According to HSE06 (partly with r²SCAN force constants) + T-matrix and Boltzmann transport, Fe on Zn's site in ZnInGaO4 (R3m) (ordered model, charge +2, 4 unpaired electrons, no free-carrier scattering, 1e20 defects/cm³) (remark: the same calculation in r2SCAN missed its lab check on dopants that give free carriers; the defect's scattering is probably a little low; leaves out scattering by the defect's spin or reorientation; the real, disordered material conducts heat much less well) has a mean phonon-defect scattering rate from the force-constant change alone (0.5 THz) of 0.026 ns⁻¹ and a mean phonon-defect scattering rate from the force-constant change alone (1.5 THz) of 3.1 ns⁻¹.